First-principles data

2H-InAs, point defect Cd_In, 1 of 18 replaced; SevenNet-0 (machine-learned potential); substitution energy 0.0 eV
monoclinic Sn2HgSe3 in C2/c, point defect As_Se (4-fold site), 1 of 12 replaced; r²SCAN; calculated HOMO-LUMO gap 0.000 eV
cubic MnPdCu4 in F-43m; r²SCAN; mean density of states in a window of roughly ±0.4 eV centred on EF 0.406 states/eV per atom; spin polarisation in the vicinity of the Fermi level -14.30 %; largest single-site spin moment (m_max) 4.342 Bohr magnetons
tetragonal MgCd4S3Te2 in I-4m2, neutral point defect V_Te, periodic cell with 30 atoms; PBE0+SOC; calculated widest DOS gap near the Fermi level EF 2.228 eV; calculated HOMO-LUMO gap 2.228 eV